Computed values

compound; symmetry; method; calculated electronic band gap Eg with SOC included [eV]
intermetallic TaMnFeIr; F4̄3m; r²SCAN; 0.00
intermetallic MgHfZn; P4/nmm; r²SCAN; 0.00
Y₅SbTe₄; I4/mmm; r2SCAN+rVV10; 0.00
copper tungsten molybdenum oxide Cu₄W₃MoO₁₆; P1; HSE; 3.38